formula & symmetry & case & functional & remark & result \\
\hline
alpha-alumina & R3̄c, #167 & Tc-on-Al substitution, charge +3, spin 1/2, about C1 symmetry, nucleus: O with 1 Tc at 1.85 Å and 3 Al at 1.93 to 2.13 Å, 1.85 Å from the atom with the most spin & r²SCAN on HSE06 geometries & the sign means little, as η is near 1 & ¹⁷O nuclear quadrupole coupling e²Qq/h 3.24 MHz \\
monoclinic zirconia & P2₁/c, #14 & Ti-on-Zr substitution paired with a F-on-O substitution, charge -1, spin 1, on the O site with 3 Zr at a mean 2.09 Å, about C1 symmetry, nucleus: O with 3 Zr at 2.12 to 2.18 Å and 1 Ti at 2.27 Å, 2.27 Å from the atom with the most spin & DFT-HSE06 & the sign means little, as η is near 1 & ¹⁷O nuclear quadrupole coupling e²Qq/h 0.69 MHz; quadrupole asymmetry parameter 0.95 \\
monoclinic HfO2 & P21/c & S on O's site next to Sr on Hf's site, charge -1, spin 1/2, on the O site with 3 Hf at a mean 2.08 Å, about C1 symmetry, nucleus: O with 3 Hf at 2.09 to 2.15 Å, 2.56 Å from the atom with the most spin & DFT-HSE06 & this charge is never the stable one; the sign means little, as η is near 1 & ¹⁷O nuclear quadrupole coupling e²Qq/h 1.44 MHz; quadrupole asymmetry parameter 0.97 \\
beta-gallium oxide & - & N-on-O substitution paired with a Ca-on-Ga substitution, charge +3, spin 1/2, on the O site with 3 Ga at a mean 1.91 Å and the Ga site with 6 O at a mean 2.00 Å, about C1 symmetry, nucleus: O with 1 N at 1.36 Å and 2 Ga at 2.02 to 2.15 Å, 1.36 Å from the atom with the most spin & PBEsol on HSE06 geometries & the sign means little, as η is near 1 & ¹⁷O nuclear quadrupole coupling e²Qq/h -11.1 MHz \\